Simulation summary

## tetragonal Sr5SbP2 (space group #140)
r2SCAN+rVV10 results
main component V_zz of the EFG tensor at Sb: -2.56 ×10²¹ V/m²
EFG asymmetry parameter η at the Sb site: 0.00
modulus of the antimony nuclear quadrupole coupling e²Qq/h: 33.7 MHz
frequency of the uppermost Sb NQR line: 10.1 MHz
main component V_zz of the EFG tensor at P: -1.81 ×10²¹ V/m²
EFG asymmetry parameter η at the P site: 0.33

## monoclinic Cs2Ge3Cl8 (space group #12)
r2SCAN+rVV10 results
calculated bandgap: 3.04 eV

## rhombohedral HfK2Te3O12 (space group #166)
r2SCAN results
distance to the convex hull: 0.0 meV per atom
crystal binding energy relative to isolated atoms: 4.48 eV atom⁻¹
D_calc: 5.11 g/cm3
DFT+SOC formation energy: -1.744 eV atom⁻¹

## monoclinic La5Ge5Si2 (space group #12)
r2SCAN results
unscreened plasma energy of the conduction electrons: 2.73 eV
smallest principal value of unscreened ħω_p: 2.00 eV
lowest plasmon energy ħω_pl: 13.73 eV
solar energy absorption of an opaque layer: 46 %
visible light transmittance of a 10 nm film: 23 %
spectral width of the indefinite-permittivity range: 0.00 eV

## orthorhombic Rb2Pt3CmS6 (space group #69)
r2SCAN+rVV10 results
centroid of the occupied Cm 5f PDOS (E_F = 0): -2.27 eV
number of electrons in occupied 3p states per S atom: 4.6
centre of gravity of the occupied S 3p states with respect to the Fermi energy: -2.92 eV

## cubic Fe2Zr4N (space group #227)
r2SCAN results
average volume per atom: 16.4 A^3/atom

## tetragonal Sn3GaCu4La2 (space group #115)
r2SCAN results
shortest Cu–Sn distance: 2.57 Å
shortest Cu–Ga distance: 2.58 Å
shortest La–Sn distance: 3.36 Å

## hexagonal Al3Sc4 (space group #191)
r2SCAN results
average Bader charge of Sc: 0.88 e
average Bader charge of Al: -1.18 e

## K3Al4(PO4)2F9 (space group P21/m)
r2SCAN results
mean K Bader volume: 20.6 Å^3
mean Al Bader volume: 3.1 Å^3
mean P Bader volume: 2.7 Å^3
mean O Bader volume: 15.4 Å^3
mean F Bader volume: 13.7 Å^3

## trigonal Hg2NaRbSb2 (space group #164)
r2SCAN+rVV10 results
formation energy per atom: -0.39 eV atom⁻¹

## tetragonal Sr8SbAs5 (space group #82), 121Sb nuclear gamma resonance (NGR) spectrum
r2SCAN+rVV10 results
Sb isomer shift relative to InSb: 0.82 mm/s
Sb quadrupole interaction eQV_zz: -1.75 mm/s
main component V_zz of the EFG tensor at Sb: 4.00 ×10²¹ V/m²
EFG asymmetry parameter η at the Sb site: 0.00

## monoclinic NaTmC2O6 (space group #15)
r2SCAN shifted to the HSE06 gap results
refractive index extrapolated to infinite wavelength: 1.63
high-frequency dielectric constant ε_∞: 2.65
n(589 nm): 1.64
long-wavelength refractive-index anisotropy: 0.182
birefringence value (Δn) at λ = 589 nm: 0.191
Abbe number (ν_d): 63

## ZnCoP2O7 (space group C2)
r2SCAN+U results
maximum local spin magnetic moment μ_spin within a sphere: 2.63 μB

## SrCaAuSb (space group F-43m)
r2SCAN + SOC results
valence-band spin splitting: 10 meV
valence-band spin-splitting coefficient α: 0.75 eV Å
spin-splitting energy ΔE (CB): 37 meV
coefficient α of the linear-in-k spin splitting in the conduction band: 1.4 eV Å

## Mg2Pt5Ga (space group Pbam)
r2SCAN results
C_abs/V of a small sphere in water (400–700 nm): 14 μm²/μm³
C_abs/V of a small sphere in water (700–1350 nm): 3.4 μm²/μm³

## trigonal Cr2InBaO8 (space group #147)
r2SCAN+U results
mean Ba Bader volume: 24.2 Å^3
mean In Bader volume: 11.7 Å^3
mean Cr Bader volume: 7.5 Å^3
mean O Bader volume: 16.6 Å^3

## orthorhombic Ga6ZrSc5 (space group #65)
r2SCAN results
mean Sc Bader volume: 12.2 Å^3
mean Zr Bader volume: 17.6 Å^3
mean Ga Bader volume: 24.2 Å^3

## monoclinic Mo2Nb6Hf (space group #12)
r2SCAN results
C_abs/V of a small sphere in water (400–700 nm): 12 μm²/μm³
C_abs/V of a small sphere in water (700–1350 nm): 4.0 μm²/μm³

## monoclinic BiFrO2 (space group #15)
r2SCAN+rVV10 shifted to the HSE06 gap results
refractive index extrapolated to infinite wavelength: 1.99
high-frequency dielectric constant ε_∞: 3.98
n(589 nm): 2.06
long-wavelength refractive-index anisotropy: 0.144
birefringence value (Δn) at λ = 589 nm: 0.168
Abbe number (ν_d): 20

## monoclinic PaCe2Rb3Te6 (space group #12)
r2SCAN+rVV10 results
density of states at the Fermi energy including spin-orbit interaction: 0.73 per eV per atom

## monoclinic Pt2Y3Ca2 (space group #12)
r2SCAN results
density of states at the Fermi energy including spin-orbit interaction: 0.60 per eV per atom
binding energy per atom relative to free atoms (SOC included): 4.59 eV atom⁻¹

## hexagonal CuMg15 (space group #187)
r2SCAN results
C_abs/V of a small sphere in water (400–700 nm): 4.8 μm²/μm³
C_abs/V of a small sphere in water (700–1350 nm): 1.0 μm²/μm³

## tetragonal Pt5RhNi4 (space group #123)
r2SCAN results
absolute value of the spin moment μ_S at the Ni site (SOC included): 0.93 μB
absolute value of the spin moment μ_S at the Rh site (SOC included): 0.80 μB
absolute value of the spin moment μ_S at the Pt site (SOC included): 0.38 μB
net spin magnetic moment including spin–orbit interaction: 6.05 μB per formula unit

## LiCu5Br12 (space group C2/m)
r2SCAN+rVV10 results
electron DOS effective mass: 7.0 m_0
effective density of states in the conduction band at room temperature: 4.6e+20 cm⁻³
energy separation to the next conduction band of the same spin: 0.26 eV
effective mass of a hole (m*_h): 3.1 m_0
m_dh*: 5.8 m_0
effective valence band density of states (300 K): 3.5e+20 cm⁻³